Simulation summary

Formula	Space group	Functional	Result
beta-CeZnPO	-	r2SCAN	me* (∥ ab) 2.5 m₀
Ge5Si11	Cm, no. 8	r2SCAN	electron effective mass along b 0.31 m₀; electron effective mass me* at 3° from a 0.32 m₀; me* at 3° from the ab-plane normal 0.36 m₀
KLi2CuF8	P-1, no. 2	r2SCAN	conduction-band effective mass along the [11−1] axis 6.6 m₀
Mg4N2S	Cmcm, no. 63	r2SCAN	electron effective mass along b 0.23 m₀; electron effective mass along the c axis 0.23 m₀; electron effective mass me* along the a direction 0.24 m₀
TlPbInBr6	P-31c	r²SCAN+rVV10	me* (∥ ab) 1.6 m₀; electron effective mass along the c axis 1.6 m₀
ZnInCl3	Cc	r²SCAN+rVV10	electron mass 7° off the [101] direction 1.1 m₀; electron effective mass along b 1.3 m₀; electron mass 18° off the [10−1] direction 5.2 m₀
SrCa2F6	I4/mmm	r2SCAN	me* (∥ ab) 0.59 m₀; electron effective mass along the c axis 0.66 m₀
CoSnF4	P-1, no. 2	r²SCAN+U	electron mass 11° off the [110] direction 34 m₀